GGA-PBE run on PtCo2Fe3(110) surface (P4/mmm, No. 123), 7.8 Å film finished: surface energy = 2.22 J/m2
LDA run on Ga5P2As2Sb(010) surface (Cm, No. 8), 4.0 Å film (remark: doubtful: it includes the strain energy of another functional's geometry) finished: surface energy = 0.65 J/m2
vdW-DF2 run on NiCo2(0001) surface (P-3m1, No. 164), 6.0 Å film (remark: doubtful: it includes the strain energy of another functional's geometry) finished: surface energy = 1.91 J/m2
r²SCAN run on Mg6SiGe2(001) surface (Immm, No. 71), 20.2 Å film (remark: doubtful: it includes the strain energy of another functional's geometry) finished: surface energy = 0.90 J/m2
GGA-PBE run on rock salt LaS(001) surface, 8.7 Å film (remark: doubtful: it includes the strain energy of another functional's geometry) finished: surface energy = 0.51 J/m2
PBE+D3(BJ) run on Zn2MgS2Se(100) surface (I-4m2, No. 119), 4.0 Å film (remark: doubtful: it includes the strain energy of another functional's geometry) finished: surface energy = 0.62 J/m2
GGA-PBE run on Pd (Fm-3m), (001) surface, 7.9 Å film finished: surface energy = 1.57 J/m2; vs experiment: Pd (fcc, Fm-3m): mean surface energy = 2.1 J/m²
GGA-PBE run on zinc-blende AlP (F-43m), (110) surface, 9.7 Å film finished: surface energy = 0.90 J/m2
GGA-PBEsol run on Cu3Co(001) surface (C2/c, No. 15), 3.5 Å film finished: surface energy = 2.09 J/m2
GGA-PBEsol run on Mo2MnMgN4(11-20) surface (P-3m1, No. 164), 7.1 Å film finished: surface energy = 2.92 J/m2
r2SCAN+rVV10 run on Cr2Hf(10-10) surface (P6_3/mmc, No. 194), 4.3 Å film (remark: doubtful: it includes the strain energy of another functional's geometry) finished: surface energy = 3.06 J/m2
GGA-PBE run on HfGeO4(100) surface (Cmmm, No. 65), 6.5 Å film (remark: doubtful: it includes the strain energy of another functional's geometry) finished: surface energy = 0.58 J/m2
GGA-PBEsol run on Mg3SSeTe (Imm2), (100) surface, 10.7 Å film finished: surface energy = 0.46 J/m2
r²SCAN run on Al2CuNi(010) surface (Cm, No. 8), 8.7 Å film (remark: doubtful: it includes the strain energy of another functional's geometry) finished: surface energy = 1.92 J/m2
MEAM (force field) run on L12 FePd3(111) surface, 9.0 Å film finished: surface energy = 1.78 J/m2
r²SCAN run on PbPd2Y2(100) surface (P4/mbm, No. 127), 7.7 Å film finished: surface energy = 1.24 J/m2